First-principles data

Ge5Si3 (P3m1), As substitutional on Ge (site 5 of 5), 1 out of 20
functional: PBE
substitution energy: 0.36 eV

MgCd2Zn2S5 (magnesium cadmium zinc sulfide) (R3m), Te substitutional on S (site 2 of 5), 1 out of 20
functional: r2SCAN+D3(BJ)
remark: doubtful: it includes the strain energy of another functional's geometry
substitution energy: 1.86 eV

GaAlN2 (gallium aluminum nitride) (Cm), As substitutional on N (site 4 of 6), 1 out of 18
functional: PBE
substitution energy: 4.05 eV

β-molybdenum digermanide (I4/mmm), Bi substitutional on Ge, 1 out of 18
functional: PBE
substitution energy: 2.12 eV

GaAl5P3As3 (P3m1), Zn substitutional on Al (site 3 of 5), 1 out of 20
functional: r2SCAN+rVV10
substitution energy: 1.43 eV

Hf2ZrTiN4 (P2/m), Sn substituting for Ti, 1 in 4
functional: PBE
substitution energy: 6.25 eV

MgCdZnS3 (magnesium cadmium zinc sulfide) (P3m1), Se substitutional on S (next to 3 Cd and 3 Zn), 1 out of 12
functional: PBE
remark: doubtful: it includes the strain energy of another functional's geometry
substitution energy: 0.23 eV

CoNi3Si4 (Pm), Fe substituting for Co, under +2% of biaxial strain in the (100) plane (on the ordered crystal's own axes), 1 in 4
functional: LDA
remark: doubtful: it includes the strain energy of another functional's geometry
substitution energy: 0.29 eV